First-principles data

Ac4NiGa3O12 (space group I4/mmm) by r2SCAN+U shifted to the HSE06 gap → n(E ⊥ c) at 589 nm 2.44, nc(589 nm) 2.62
La2Rh2Zn (space group P4/mbm) by r2SCAN → maximum ρλ over the transport axes 29.6 ×10⁻¹⁶ Ω m²